DFT results

Within GAM, Nb2Ir6AlSi3 [I4mm] (remark: doubtful) is found to have an E_mix (ref. NbIr3Al2 and NbIr3Si2, both P4/mmm) of -11.81 meV atom⁻¹.